DFT results

We ran harmonic transition-state theory on RPBE//rev-vdW-DF2 on the reaction Mo(CH2CHCH2)Cp(CO)2* + O* → Mo(cyclo[CCHCHCHCH])(CH2CHCH2)(CO)2* + OH* on Mo(110) precovered with 4.6 O per nm² (surface cell area 1.75 nm²) (remark: the barrier may be too high, as the path starts above the reactants' lowest state; may be too fast, as any rise to the separated fragments isn't counted) and found that its log10 of the forward rate constant in s⁻¹ (200 °C, per site at unit coverages) is -13.9, its log10 of the forward rate constant in s⁻¹ (300 °C, per site at unit coverages) is -9.3 and its log10 of the forward rate constant in s⁻¹ (400 °C, per site at unit coverages) is -6.1.

When the reaction Ru(CH3)Cp(CO)2* + H* → Ru(CH3)(CO)2* + CpH* on Ru(0001) precovered with 10.1 H per nm² (surface cell area 1.59 nm²) is calculated with harmonic transition-state theory on rev-vdW-DF2 (remark: this method missed its lab check on clean surfaces' barriers; the layer rearranges into a higher form than its reference, and a lower one may exist; the search may have missed a lower arrangement of the layer; the path may rise further; only an estimate, as no saddle converged; may be too fast, as any rise to the separated fragments isn't counted), the log10 of the forward rate constant in s⁻¹ (200 °C, per site at unit coverages) is -14.0, the log10 of the forward rate constant in s⁻¹ (300 °C, per site at unit coverages) is -8.9 and the log10 of the forward rate constant in s⁻¹ (400 °C, per site at unit coverages) is -5.4.

When Al(CH3CH(CH2)CH3)(Cp)* → Al(Cp)* + CH3CH(CH2)CH3* on Al/Ru-terminated RuAl(110) is calculated with harmonic transition-state theory on RPBE//rev-vdW-DF2 (remark: an adsorbate's ring lies on the surface, and has nearly left its metal; the barrier may be far too high, as the top wasn't joined to the reactant; no saddle, as the path falls straight to the products), the log10 of the forward rate constant in s⁻¹ (200 °C) is 1.6, the log10 of the forward rate constant in s⁻¹ (300 °C) is 3.5, the log10 of the forward rate constant in s⁻¹ (400 °C) is 4.9 and the log10 of the backward rate constant in s⁻¹ (300 °C, per site at unit coverages) is 7.9.

When H2* → 2 H* on NH-precovered Ir(111) (7.8 NH/nm²) (surface cell area 1.03 nm²) is calculated with harmonic transition-state theory on rev-vdW-DF2 (remark: this method missed its lab check on clean surfaces' barriers; the layer rearranges into a lower form than its reference; the layer has a lower arrangement that the search missed; the barrier may be too high, as the path starts above the reactants' lowest state; counts from the reactant's rearranged layer; the top may be too high, as its layer is in a higher form than the reactant's; the saddle is mainly another motion than the bond's breaking), the log10 of the forward rate constant in s⁻¹ (200 °C) is 6.1, the log10 of the forward rate constant in s⁻¹ (300 °C) is 7.2 and the log10 of the forward rate constant in s⁻¹ (400 °C) is 8.0.

When the reaction Ti(NH2)Cp2* → Ti(NH2)(Cp)* + (Cp)* on N/Ti-terminated TiN(100) is calculated with harmonic transition-state theory on RPBE//rev-vdW-DF2, the log10 of the forward rate constant in s⁻¹ (200 °C) is 12.8, the log10 of the forward rate constant in s⁻¹ (300 °C) is 12.9, the log10 of the forward rate constant in s⁻¹ (400 °C) is 13.0 and the log10 of the backward rate constant in s⁻¹ (300 °C, per site at unit coverages) is 9.5.

When the reaction NiCl2* + Si* → NiCl* + SiCl* on Ni/Si-terminated NiSi(111) precovered with 2.6 Si per nm² (surface cell area 1.16 nm²) is calculated with harmonic transition-state theory on RPBE//rev-vdW-DF2 (remark: it may split as it lands; may be too fast, as any rise to the separated fragments isn't counted), the log10 of the forward rate constant in s⁻¹ (200 °C, per site at unit coverages) is 8.0, the log10 of the forward rate constant in s⁻¹ (300 °C, per site at unit coverages) is 8.8 and the log10 of the forward rate constant in s⁻¹ (400 °C, per site at unit coverages) is 9.3.

We ran harmonic transition-state theory on optB88-vdW//rev-vdW-DF2 on SiCl2(ads) → SiCl(ads) + Cl(ads) on tetragonal MoSi2(110) (Mo/Si termination) (remark: the same calculation in rev-vdW-DF2 missed its lab check on barriers) and found that its log10 of the forward rate constant in s⁻¹ (200 °C) is 11.5, its log10 of the forward rate constant in s⁻¹ (300 °C) is 11.7, its log10 of the forward rate constant in s⁻¹ (400 °C) is 11.9, its log10 of the backward rate constant in s⁻¹ (300 °C, per site at unit coverages) is 8.3 and its log10 of the reaction probability per collision from the gas (300 °C) is 0.0.

When the decomposition of surface-bound Al(CH3)3 to surface-bound Al(CH3)2 and CH3 on aluminum-terminated NiAl(100) is calculated with harmonic transition-state theory on rev-vdW-DF2 (remark: this method missed its lab check on barriers; it probably has a faster way to split; an earlier saddle may be higher), the log10 of the forward rate constant in s⁻¹ (200 °C) is 12.4, the log10 of the forward rate constant in s⁻¹ (300 °C) is 12.4, the log10 of the forward rate constant in s⁻¹ (400 °C) is 12.4, the log10 of the backward rate constant in s⁻¹ (300 °C, per site at unit coverages) is 4.3 and the log10 of the reaction probability per collision from the gas (300 °C) is 0.0.

When the HCO* → CO* + H* step on the (101) face of Al/Cu-terminated θ-CuAl2 is calculated with harmonic transition-state theory on r2SCAN+rVV10//rev-vdW-DF2 (remark: the same calculation in rev-vdW-DF2 missed its lab check on barriers; the surface itself rearranges), the log10 of the forward rate constant in s⁻¹ (200 °C) is 1.9, the log10 of the forward rate constant in s⁻¹ (300 °C) is 4.2 and the log10 of the forward rate constant in s⁻¹ (400 °C) is 5.8.

When CH4* → CH3* + H* on a CoAl(110) slab (Al/Co-terminated) with a preadsorbed CH3 coverage of 7.7 nm⁻² (surface cell area 0.91 nm²) is calculated with harmonic transition-state theory on optB88-vdW//rev-vdW-DF2 (remark: the same calculation in rev-vdW-DF2 missed its lab check on clean surfaces' barriers; the barrier may be too high, as the path starts above the reactants' lowest state; the program warned about an electronic state), the log10 of the forward rate constant in s⁻¹ (200 °C) is -4.9, the log10 of the forward rate constant in s⁻¹ (300 °C) is -2.4, the log10 of the forward rate constant in s⁻¹ (400 °C) is -0.6 and the log10 of the reaction probability per collision from the gas (300 °C, if the layer doesn't block it) is -13.3.

We ran harmonic transition-state theory on RPBE//rev-vdW-DF2 on the reaction Rh(EtCp)(cod)* → Rh(cyclo[CH2CH2CHCHCH2CHCHCH])(EtCp)* + H* on Rh(211) (cod: 1,5-cyclooctadiene) (remark: an adsorbate's ring lies on the surface, and has nearly left its metal; the reactant is unbound in this method, so this means little) and found that its log10 of the forward rate constant in s⁻¹ (200 °C) is 8.9, its log10 of the forward rate constant in s⁻¹ (300 °C) is 9.7 and its log10 of the forward rate constant in s⁻¹ (400 °C) is 10.2.

When the reaction Ni(acac)2* + H* → Ni(acac)* + Hacac* on Al-terminated Ni2Al3(10-11) (Hacac: acetylacetone (enol), acac: acetylacetonate) is calculated with harmonic transition-state theory on r2SCAN+rVV10//rev-vdW-DF2 (remark: the same calculation in rev-vdW-DF2 missed its lab check on barriers; a much lower path may exist; only an estimate, as no saddle converged), the log10 of the forward rate constant in s⁻¹ (200 °C, per site at unit coverages) is -22.7, the log10 of the forward rate constant in s⁻¹ (300 °C, per site at unit coverages) is -16.4, the log10 of the forward rate constant in s⁻¹ (400 °C, per site at unit coverages) is -12.0 and the log10 of the backward rate constant in s⁻¹ (300 °C, per site at unit coverages) is -18.7.

When AlCl2F* → AlCl2* + F* over the clean Al-terminated D023-ZrAl3(110) surface is calculated with harmonic transition-state theory on rev-vdW-DF2 (remark: this method missed its lab check on barriers), the log10 of the forward rate constant in s⁻¹ (200 °C) is 7.9, the log10 of the forward rate constant in s⁻¹ (300 °C) is 8.8, the log10 of the forward rate constant in s⁻¹ (400 °C) is 9.5, the log10 of the backward rate constant in s⁻¹ (300 °C, per site at unit coverages) is 10.5 and the log10 of the reaction probability per collision from the gas (300 °C) is 0.0.

When the reaction HfCp2* → Hf(Cp)* + (Cp)* on Hf/N-terminated HfN(100) is calculated with harmonic transition-state theory on r2SCAN+rVV10//rev-vdW-DF2 (remark: the same calculation in rev-vdW-DF2 missed its lab check on barriers; DFT didn't follow the whole path), the log10 of the forward rate constant in s⁻¹ (200 °C) is 2.5, the log10 of the forward rate constant in s⁻¹ (300 °C) is 4.5, the log10 of the forward rate constant in s⁻¹ (400 °C) is 5.9 and the log10 of the backward rate constant in s⁻¹ (300 °C, per site at unit coverages) is 4.2.

We ran harmonic transition-state theory on rev-vdW-DF2 on the reaction ScBr* → Sc* + Br* on Sc/Si-terminated ScSi(010) (axes c < a < b) (remark: this method missed its lab check on barriers) and found that its log10 of the forward rate constant in s⁻¹ (200 °C) is 6.4, its log10 of the forward rate constant in s⁻¹ (300 °C) is 7.4, its log10 of the forward rate constant in s⁻¹ (400 °C) is 8.2 and its log10 of the backward rate constant in s⁻¹ (300 °C, per site at unit coverages) is 11.5.

When I loss from SiH2I* to give SiH2* and I* on the Si-terminated (210) facet of HfSi (axis convention b < c < a) is calculated with harmonic transition-state theory on RPBE//rev-vdW-DF2, the log10 of the forward rate constant in s⁻¹ (200 °C) is 12.4, the log10 of the forward rate constant in s⁻¹ (300 °C) is 12.4, the log10 of the forward rate constant in s⁻¹ (400 °C) is 12.4 and the log10 of the backward rate constant in s⁻¹ (300 °C, per site at unit coverages) is 10.0.

When the reaction CH2CC* → CHCC* + H* on Co/Si-terminated CoSi2(110) is calculated with harmonic transition-state theory on RPBE//rev-vdW-DF2, the log10 of the forward rate constant in s⁻¹ (200 °C) is 5.4, the log10 of the forward rate constant in s⁻¹ (300 °C) is 6.8, the log10 of the forward rate constant in s⁻¹ (400 °C) is 7.7 and the log10 of the backward rate constant in s⁻¹ (300 °C, per site at unit coverages) is 7.9.

We ran harmonic transition-state theory on RPBE//rev-vdW-DF2 on the reaction SiCH3* → CH3* + Si* on Al/Cu-terminated η2-CuAl(001) (axes b < c < a) and found that its log10 of the forward rate constant in s⁻¹ (200 °C) is 1.9, its log10 of the forward rate constant in s⁻¹ (300 °C) is 3.8, its log10 of the forward rate constant in s⁻¹ (400 °C) is 5.1 and its log10 of the backward rate constant in s⁻¹ (300 °C, per site at unit coverages) is 3.0.